Computed values

transition-state theory on HSE06-D3(BJ)//r2SCAN+rVV10 predicts that the reaction O-SiHCl2* + O3 → O-SiCl2(OOOH)* (oxidant's insertion; following O-H* + SiHCl3 → O-SiHCl2* + HCl; the grafted Si is bonded to one O of the surface) on α-cristobalite SiO2(101) surface with a single-silanol density of 4.9 nm⁻² (slab model with a 1.63 nm² lateral cell) (remark: not checked against measurements; one determinant describes ozone poorly) has a log10 of the rate of crossing the barrier in s⁻¹ (from the gas at 1 Torr, per free site, 100 °C) of -2.2, a log10 of the rate of crossing the barrier in s⁻¹ (from the gas at 1 Torr, per free site, 200 °C) of -1.3, a log10 of the rate of crossing the barrier in s⁻¹ (from the gas at 1 Torr, per free site, 300 °C) of -0.6, a log10 of the rate of crossing the barrier in s⁻¹ (from the gas at 1 Torr, per free site, 400 °C) of -0.2, a log10 of the rate constant of crossing the barrier in s⁻¹ (from the adsorbed state, 100 °C) of 5.8 and a log10 of the rate constant of crossing the barrier in s⁻¹ (from the adsorbed state, 200 °C) of 7.0. transition-state theory on RPBE//r2SCAN+rVV10 gives the etch step (*Ge)3Ge(OCH3) + H2O(g) → (*Ge)2Ge(OCH3)(OH) + *GeH (H2O breaking the Ge-Ge back bond) on H-Ge(111) surface with each top Ge atom singly terminated (simulation box with 1.25 nm² in-plane area) (remark: r2SCAN+rVV10 missed its lab check on barriers) a log10 of the rate of crossing the barrier in s⁻¹ (from the gas at 1 Torr, per free site, 25 °C) of -34.7, a log10 of the rate of crossing the barrier in s⁻¹ (from the gas at 1 Torr, per free site, 250 °C) of -18.8 and a log10 of the rate of crossing the barrier in s⁻¹ (from the gas at 1 Torr, per free site, 600 °C) of -10.1. transition-state theory on HSE06-D3(BJ)//r2SCAN+rVV10 with a ωB97M-V cluster correction predicts that the reaction N-Ti(NH2)(NMe2)2* + NH3 → N-Ti(NH2)2(NMe2)* + HNMe2 (co-reactant's ligand exchange; following N-H* + Ti(NMe2)4 → N-Ti(NMe2)3* + HNMe2 and then N-Ti(NMe2)3* + NH3 → N-Ti(NH2)(NMe2)2* + HNMe2; the grafted Ti is bonded to one NH of the surface) on β-Si3N4(0001) with 6.0 NH2 and 6.0 NH per nm² (1.50 nm² cell) (remark: r2SCAN+rVV10 missed its lab check on barriers) has a log10 of the rate of crossing the barrier in s⁻¹ (from the gas at 1 Torr, per free site, 100 °C) of -7.1, a log10 of the rate of crossing the barrier in s⁻¹ (from the gas at 1 Torr, per free site, 200 °C) of -5.1, a log10 of the rate of crossing the barrier in s⁻¹ (from the gas at 1 Torr, per free site, 300 °C) of -3.7, a log10 of the rate of crossing the barrier in s⁻¹ (from the gas at 1 Torr, per free site, 400 °C) of -2.7, a log10 of the rate constant of crossing the barrier in s⁻¹ (from the adsorbed state, 100 °C) of -0.9 and a log10 of the rate constant of crossing the barrier in s⁻¹ (from the adsorbed state, 200 °C) of 1.8.